Simulation summary

## MgZr3Rh4 [R-3m], neutral Mg vacancy, 32-atom cell, from the pure elements
optB86b-vdW results
remark: doubtful: it includes the strain energy of another functional's geometry
energy of formation: 2.13 eV

## MgLaSb2 [P4/nmm], neutral La interstitial, 64-atom cell, from the pure elements
DFT-PBEsol results
remark: doubtful
energy of formation: 1.99 eV

## PdCu3 [P63/mmc], neutral Cu vacancy, 24-atom cell, Pd-rich
mBEEF results
remark: doubtful: it includes the strain energy of another functional's geometry
energy of formation: 0.99 eV

## Ti3Ir [Immm], neutral Ti-on-Ir antisite defect (Ti_Ir), 36-atom cell, Ti-rich growth conditions
mBEEF results
remark: doubtful: it includes the strain energy of another functional's geometry
energy of formation: 0.33 eV

## CaScPt2Al [I-4m2], neutral Ca-on-Sc antisite, 45-atom cell, from the pure elements
DFT-r2SCAN results
energy of formation: 1.36 eV

## Mg3IrZn8 [P3m1], neutral Zn-on-Mg antisite defect (Zn_Mg) (next to 3 Ir, 1 Mg and 12 Zn), 36 atoms per supercell, pure elements as reference
PET-OMat-S (machine-learned potential) results
energy of formation: 0.88 eV

## Li2SrAsH [Cmcm], neutral Li interstitial, 40-atom cell, from the pure elements
MS-B86bl results
remark: doubtful: it includes the strain energy of another functional's geometry
energy of formation: 2.05 eV

## Ca3STe2 [P-3m1], neutral Ca interstitial (Ca_i), 24 atoms per supercell, pure elements as reference
MACE-MPA-0+D3(BJ) (machine-learned potential) results
energy of formation: 2.82 eV

## Ti2WSi2 [P4/mbm], neutral W vacancy (V_W), 30 atoms per supercell, pure elements as reference
SevenNet-0 (machine-learned potential) results
energy of formation: 1.70 eV

## AuInSb [P3m1], neutral In vacancy (V_In), 27 atoms per supercell, pure elements as reference
DFT-r2SCAN results
energy of formation: 0.96 eV

## Heusler NbNi2Sn, neutral Ni vacancy (V_Ni), 32 atoms per supercell, pure elements as reference
DFT-r2SCAN results
energy of formation: 0.43 eV

## RbSbTe2 [R-3m], neutral Te vacancy (V_Te), 28 atoms per supercell, pure elements as reference
DFT-PBEsol results
energy of formation: 1.89 eV

## In6P4AsSb [C2], neutral P vacancy (V_P) (site 1 of 4), 36 atoms per supercell, pure elements as reference
DFT-r2SCAN results
energy of formation: 2.74 eV

## CsSiTe3 [Cc], neutral Te vacancy (V_Te) (site 4 of 6), 40 atoms per supercell, pure elements as reference
DFT (LDA) results
remark: doubtful: it includes the strain energy of another functional's geometry
energy of formation: 1.51 eV

## Ga7AlAsSb7 [R3m], neutral Sb vacancy (V_Sb) (site 2 of 7), 48 atoms per supercell, pure elements as reference
DFT (LDA) results
remark: doubtful: it includes the strain energy of another functional's geometry
energy of formation: 3.00 eV

## InGaSTe [P-6m2], neutral O interstitial (O_i), 32 atoms per supercell, pure elements as reference
SevenNet-l3i5 (machine-learned potential) results
remark: doubtful: it includes the strain energy of another functional's geometry
energy of formation: -0.62 eV